DFT results

| Formula | Space group | System | Functional | Remark | Result | observed |
|---|---|---|---|---|---|---|
| AlGaB$_2$N$_4$(010) surface | Cm | film 4.2 angstroms in thickness | PBE | - | computed band gap 1.50 eV | - |
| PbSrTe$_2$(11-20) surface | R-3m | film 9.4 angstroms in thickness | HSE06@PBE | - | computed smallest direct gap 2.368 eV | - |
| CuPt-ordered Ga$_2$PAs(11-20) surface | - | film 4.0 angstroms in thickness | PBEsol+D3 | - | surface energy 0.77 J/m2 | - |
| rhombohedral BaTiO3 | R3m | - | PBEsol | - | computed band gap 2.56 eV | BaTiO3 (P4mm): band gap = 3.25 eV |
| Al$_4$GeO$_8$ | C2/m | - | PBE | - | mean electron effective mass 0.41 m_e | - |
| PtSc$_2$Li | Fm-3m | yttrium incorporated on the scandium sublattice, 1/16 substitution | SCAN | doubtful: it includes the strain energy of another functional's geometry | substitution energy 0.35 eV | - |
| Y2Se3 | - | neutral Se vacancy (6-fold site) in a sheet, 35-atom cell | HSE06@PBE | - | computed widest gap near the Fermi level 1.714 eV; computed gap between filled and empty levels 1.316 eV | - |
| GaAs | - | (110)-cut slab, with a thickness of about 10 Å | HSE06@PBE | - | electron affinity 3.88 eV | - |
| VTaTi$_2$Ge$_4$Si$_4$ | C222 | - | PET-OMat-S (machine-learned potential) | - | formation energy -0.39 eV/atom | - |
| HfN(10-10) surface | P6$_3$/mmc | film 8.1 angstroms in thickness | PW91 | doubtful: it includes the strain energy of another functional's geometry | surface energy 2.20 J/m2 | - |
| SiGeN$_2$O | Cc | - | HSE06@PBE | - | computed band gap 5.49 eV | - |
| BaCo2As2 | I4/mmm | (101) surface, 7.4 Å film | PBEsol | - | density of states within about 0.2 eV of the Fermi level 0.566 states/eV per atom; largest spin moment on one atom 0.000 μB | - |
| NbMoRu6 | P4/mmm | neutral Mo vacancy, under +2% of biaxial strain in the (001) plane, 32-atom cell, from the pure elements | PBE | - | formation energy 3.53 eV | - |
| NiP$_2$O$_6$ | P-31m | - | LDA+U | not the ground state | net magnetic moment 0.22 μB/atom | - |
| SnZrS$_4$(110) surface | Imma | film 10.2 angstroms in thickness | PBEsol | doubtful: it includes the strain energy of another functional's geometry | surface energy 0.45 J/m2 | - |
| paratellurite (TeO$_2$) | - | neutral vacant oxygen site, Te-rich case, periodic cell with 24 atoms | SevenNet-l3i5 (machine-learned potential) | - | formation energy 0.96 eV | - |
| Ti$_2$Hf$_3$Ta$_3$Si$_8$ | Pmm2 | - | r2SCAN | doubtful: it includes the strain energy of another functional's geometry | energy of mixing from Ta3Ti5Si8 and Ta3Hf5Si8 in the Pmm2 structure 6.353 meV/atom | - |
| HfBaO$_2$(11-20) surface | R3m | film 3.7 angstroms in thickness | PBEsol | - | density of states within about 0.2 eV of the Fermi level 0.532 states/eV per atom | - |
| TiZnTe4 | P2/m | (100) surface plane, thickness t = 5.9 Å | PET-OMAD-S (machine-learned potential) | - | surface energy 0.18 J/m2 | - |
| AgHF$_2$(11-20) surface | R-3m | film 7.4 angstroms in thickness | PBEsol | - | ionization energy 6.03 eV | - |
| bcc Nb(001) surface | - | film 14.7 angstroms in thickness | PBEsol | - | work function 3.69 eV | work function = 4.02 eV (bcc, single crystal, (001) face) |
| Ru$_6$LaDyB$_4$ | P6/mmm | - | MACE-MPA-0 (machine-learned potential) | - | shear modulus (Hill average) 65.87 GPa; Young's modulus (Hill average) 176.3 GPa; elastic constant C11 263.9 GPa; elastic constant C12 154.1 GPa; elastic constant C13 113.7 GPa; elastic constant C33 351.9 GPa | - |
| MnSb$_2$Se$_4$ | P-1 | - | optB86b-vdW | not the ground state; doubtful | spin polarisation near the Fermi level 28.33 % | - |
| AlGa$_2$InAs$_4$ | P3m1 | tin incorporated on the gallium sublattice (site 1 of 2), doped with 25% tin | LDA | - | computed gap between filled and empty levels 0.000 eV | - |